First-principles data

## vacancy-compensated Be-doped Pca2₁ ZrO2, Be on 9.38% of cation sites and vacancies on 4.69% of O sites, unstressed, disorder represented by a single Zr29Be3O61 quasirandom cell
HSE06 results
remark: a more distorted form of the stress-free polar phase is lower
average clamped static dielectric constant: 22.3
static relative permittivity ε_r along the long axis a at constant strain: 20.8
ε_b at fixed strain (static): 21.9
static dielectric tensor component ε_33 at fixed strain, with 3 along the polar axis c: 24.3

## Zn-doped tetragonal (P42/nmc) Hf0.5Zr0.5O2 with Zn on 3.12% of cation sites and compensating vacancies on 1.56% of O sites, epitaxial constraint: polar phase (111), biaxial strain 0%, orientation of lowest energy for this phase, 1 SQS, Zr16Hf15ZnO63
r2SCAN results
remark: the same calculation in r2SCAN+rVV10 missed its lab check
average clamped static dielectric constant: 65.5
clamped out-of-plane static dielectric constant, with the fourfold axis tilted about 55° from the normal: 78.9
smallest principal component of the clamped static dielectric tensor: 19.5
intermediate principal value of the clamped static dielectric tensor: 74.4
highest principal static relative permittivity at constant strain: 102.4

## t-phase HfO2 (P42/nmc) doped with 12.5% Sc (cation-site basis) and 6.25% F (anion-site basis), unstressed, disorder represented by a single Hf28Sc4O60F4 quasirandom cell
r2SCAN+rVV10 results
remark: this method missed its lab check; the tetragonal cell is distorted, and is tetragonal only on average
average clamped static dielectric constant: 25.7
smallest principal component of the clamped static dielectric tensor: 18.8
intermediate principal value of the clamped static dielectric tensor: 27.5
highest principal static relative permittivity at constant strain: 30.9

## O-deficient, Mg-doped monoclinic HfO2 (P21/c), 3.12% of cation sites holding Mg and 1.56% of O sites empty for charge neutrality, epitaxial constraint: polar phase (001), biaxial strain 0%, orientation of lowest energy for this phase, 1 SQS, Hf31MgO63
PBEsol results
remark: not checked against measurements
average clamped static dielectric constant: 17.9
clamped static out-of-plane κ for the long axis along the film normal and the 2-fold axis in the film plane: 15.2
tr(ε_∞)/3: 4.90
smallest principal component of the clamped static dielectric tensor: 14.8
intermediate principal value of the clamped static dielectric tensor: 19.2
highest principal static relative permittivity at constant strain: 19.7

## polar orthorhombic (Pca21) ZrO2 with Yb on 12.5% of the cation sites and compensating vacancies on 3.12% of the O sites, stress-free, one quasi-random Zr28Yb4O62 cell
r2SCAN+rVV10 results
remark: linear only in small fields
average clamped static dielectric constant: 30.7
static relative permittivity ε_r along the long axis a at constant strain: 23.2
ε_b at fixed strain (static): 26.8
static dielectric tensor component ε_33 at fixed strain, with 3 along the polar axis c: 42.0

## rutile TiO2 with 2 Al for Ti and 1 Mo for Ti in 8 formula units, lowest arrangement found, stress-free, space group Imm2, the ideal rutile cell's axes a ≤ b, single domain at 0 K and fixed strain
LDA results
remark: the same calculation in r2SCAN+rVV10 missed its lab check; the cell is polar, so this may be a frozen ferroelectric's response; undoped rutile TiO2 comes out much too soft
mean static relative permittivity: 40.7
static k-value in the a direction: 35.5
static relative permittivity along the b axis: 35.5
total (ionic + electronic) dielectric constant in the c direction: 50.9

## polar orthorhombic (space group No. 29) Hf0.5Zr0.5O2 co-substituted with Y (12.5% of cation sites) and Ti (6.25% of cation sites) plus compensating O-site vacancies (3.12% of O sites), unstressed, disorder represented by a single Hf13Zr13Y4Ti2O62 quasirandom cell
r2SCAN results
average clamped static dielectric constant: 25.3
static relative permittivity ε_r along the long axis a at constant strain: 21.7
ε_b at fixed strain (static): 26.2
static dielectric tensor component ε_33 at fixed strain, with 3 along the polar axis c: 28.0

## P21/c Hf0.5Zr0.5O2 with 25% of the cations replaced by Ge, unstressed, disorder represented by a single Hf12Zr12Ge8O64 quasirandom cell
HSE06 results
remark: the monoclinic phase is strongly distorted
average clamped static dielectric constant: 20.1
smallest principal component of the clamped static dielectric tensor: 15.6
intermediate principal value of the clamped static dielectric tensor: 19.9
highest principal static relative permittivity at constant strain: 24.8

## P21/c ZrO2 with 12.5% of the cations replaced by Ge, unstressed, disorder represented by a single Zr28Ge4O64 quasirandom cell
PBEsol results
average clamped static dielectric constant: 20.6
smallest principal component of the clamped static dielectric tensor: 17.7
intermediate principal value of the clamped static dielectric tensor: 21.0
highest principal static relative permittivity at constant strain: 23.3

## tetragonal (P42/nmc) Hf0.5Zr0.5O2 with Dy on 6.25% of the cation sites and compensating vacancies on 1.56% of the O sites, stress-free, one quasi-random Hf15Zr15Dy2O63 cell
PBEsol results
remark: the same calculation in r2SCAN+rVV10 missed its lab check
average clamped static dielectric constant: 49.4
smallest principal component of the clamped static dielectric tensor: 22.3
intermediate principal value of the clamped static dielectric tensor: 56.8
highest principal static relative permittivity at constant strain: 69.0

## tetragonal (P42/nmc) Hf0.5Zr0.5O2 with Gd on 12.5% of the cation sites and Ta on 12.5% of the cation sites, stress-free, one quasi-random Hf12Zr12Gd4Ta4O64 cell
LDA results
remark: the same calculation in r2SCAN+rVV10 missed its lab check
average clamped static dielectric constant: 34.3
smallest principal component of the clamped static dielectric tensor: 25.2
intermediate principal value of the clamped static dielectric tensor: 37.8
highest principal static relative permittivity at constant strain: 39.9

## rutile TiO2 with 1 Al for Ti and 1 interstitial H in 8 formula units, lowest arrangement found, (110) film clamped to the lattice of SnO2, space group P1, the ideal rutile cell's axes a ≤ b, single domain at 0 K and fixed strain
LDA results
remark: the same calculation in r2SCAN+rVV10 missed its lab check; the cell is polar, so this may be a frozen ferroelectric's response; undoped rutile TiO2 comes out much too soft
mean static relative permittivity: 55.2
static k value in the film thickness direction: 54.6
static k-value in the a direction: 56.6
static relative permittivity along the b axis: 50.0
total (ionic + electronic) dielectric constant in the c direction: 58.9

## V-doped t-HfO2 (P42/nmc) with 12.5% of cation sites substituted and 3.12% of cation sites vacant for charge compensation, unstressed, disorder represented by a single Hf27V4O64 quasirandom cell
PBEsol results
remark: the same calculation in r2SCAN+rVV10 missed its lab check; the tetragonal cell is distorted, and is tetragonal only on average
average clamped static dielectric constant: 30.0
smallest principal component of the clamped static dielectric tensor: 21.2
intermediate principal value of the clamped static dielectric tensor: 30.4
highest principal static relative permittivity at constant strain: 38.5

## rutile TiO2, (111) film clamped to the lattice of SnO2, space group Cc, the ideal rutile cell's axes a ≤ b, single domain at 0 K and fixed strain
PBEsol results
remark: the same calculation in r2SCAN+rVV10 missed its lab check; the cell is polar, so this may be a frozen ferroelectric's response; undoped rutile TiO2 comes out much too soft
mean static relative permittivity: 89.3
static k value in the film thickness direction: 113
static k-value in the a direction: 59.3
static relative permittivity along the b axis: 59.3
total (ionic + electronic) dielectric constant in the c direction: 149

## tetragonal polymorph of HfO2 (P42/nmc) with titanium replacing 12.5% of the host cations, epitaxial constraint: polar phase (001), biaxial strain +2%, orientation of lowest energy for this phase, 1 SQS, Hf28Ti4O64
r2SCAN+rVV10 results
remark: this method missed its lab check; the tetragonal cell is distorted, and is tetragonal only on average
average clamped static dielectric constant: 33.5
clamped static out-of-plane κ for a fourfold axis lying in the film plane: 38.1
smallest principal component of the clamped static dielectric tensor: 18.4
intermediate principal value of the clamped static dielectric tensor: 37.8
highest principal static relative permittivity at constant strain: 44.4

## tetragonal (P42/nmc) HfO2 with Bi on 12.5% of the cation sites and compensating vacancies on 3.12% of the O sites, stress-free, one quasi-random Hf28Bi4O62 cell
r2SCAN results
remark: the same calculation in r2SCAN+rVV10 missed its lab check; the tetragonal cell is distorted, and is tetragonal only on average
average clamped static dielectric constant: 33.5
smallest principal component of the clamped static dielectric tensor: 23.7
intermediate principal value of the clamped static dielectric tensor: 32.7
highest principal static relative permittivity at constant strain: 44.0

## anatase TiO2 co-doped with 1 Y substituting for Ti and 1 interstitial H per 8 formula units, most stable configuration found, cell and ions fully relaxed, P1 symmetry, ideal anatase axes (a ≤ b), single-domain response at fixed strain, T = 0 K
PBEsol results
remark: the same calculation in r2SCAN+rVV10 missed its lab check; functionals disagree over twofold along one direction; the cell is polar, so this may be a frozen ferroelectric's response
mean static relative permittivity: 59.6
static k-value in the a direction: 44.7
static relative permittivity along the b axis: 109
total (ionic + electronic) dielectric constant in the c direction: 25.6

## tetragonal polymorph of Hf0.5Zr0.5O2 (P42/nmc) with cerium replacing 12.5% of the host cations, unstressed, disorder represented by a single Hf14Zr14Ce4O64 quasirandom cell
r2SCAN+rVV10 results
remark: this method missed its lab check
average clamped static dielectric constant: 57.0
smallest principal component of the clamped static dielectric tensor: 20.7
intermediate principal value of the clamped static dielectric tensor: 69.0
highest principal static relative permittivity at constant strain: 81.2

## a (001) superlattice of perovskite SrTiO3 and CaHfO3, 1 and 1 cation planes in turn, stress-free, space group Pc, pseudocubic axes a ≤ b, single domain at 0 K and fixed strain
LDA results
remark: the same calculation in r2SCAN+rVV10 missed its lab check; the cell is polar, so this may be a frozen ferroelectric's response; omits the quantum motion that keeps real SrTiO3 non-polar
mean static relative permittivity: 54.2
static dielectric constant perpendicular to the layers: 63.3
static k-value in the a direction: 49.6
static relative permittivity along the b axis: 49.6
total (ionic + electronic) dielectric constant in the c direction: 63.3

## vacancy-compensated Gd-doped Pca2₁ ZrO2, Gd on 18.8% of cation sites and vacancies on 4.69% of O sites, unstressed, disorder represented by a single Zr26Gd6O61 quasirandom cell
r2SCAN results
remark: the polar phase is strongly distorted; a more distorted form of the stress-free polar phase is lower
average clamped static dielectric constant: 28.5
static relative permittivity ε_r along the long axis a at constant strain: 24.4
ε_b at fixed strain (static): 27.5
static dielectric tensor component ε_33 at fixed strain, with 3 along the polar axis c: 33.8

## vacancy-compensated Ni-doped Pca2₁ Hf0.5Zr0.5O2, Ni on 6.25% of cation sites and vacancies on 3.12% of O sites, unstressed, disorder represented by a single Hf15Zr15Ni2O62 quasirandom cell
r2SCAN+rVV10 results
average clamped static dielectric constant: 22.9
static relative permittivity ε_r along the long axis a at constant strain: 19.6
ε_b at fixed strain (static): 23.5
static dielectric tensor component ε_33 at fixed strain, with 3 along the polar axis c: 25.5

## P21/c HfO2 with 6.25% of the cations replaced by Ce, epitaxial constraint: polar phase (001), biaxial strain -2%, orientation of lowest energy for this phase, 1 SQS, Hf30Ce2O64
PBEsol results
remark: not checked against measurements
average clamped static dielectric constant: 18.3
clamped static out-of-plane κ for the long axis along the film normal and the 2-fold axis in the film plane: 15.9
tr(ε_∞)/3: 5.14
smallest principal component of the clamped static dielectric tensor: 15.5
intermediate principal value of the clamped static dielectric tensor: 19.1
highest principal static relative permittivity at constant strain: 20.4

## Al,Si-codoped m-ZrO2 (P21/c), 12.5% Al and 6.25% Si per cation site, compensating V_O on 3.12% of O sites, unstressed, disorder represented by a single Zr26Al4Si2O62 quasirandom cell
r2SCAN results
remark: the monoclinic phase is strongly distorted; linear only in small fields
average clamped static dielectric constant: 19.1
smallest principal component of the clamped static dielectric tensor: 16.5
intermediate principal value of the clamped static dielectric tensor: 19.5
highest principal static relative permittivity at constant strain: 21.3

## tetragonal polymorph of HfO2 (P42/nmc) with zirconium replacing 75% of the host cations, unstressed, disorder represented by a single Zr24Hf8O64 quasirandom cell
r2SCAN results
remark: the same calculation in r2SCAN+rVV10 missed its lab check
average clamped static dielectric constant: 65.1
smallest principal component of the clamped static dielectric tensor: 17.7
intermediate principal value of the clamped static dielectric tensor: 87.2
highest principal static relative permittivity at constant strain: 90.2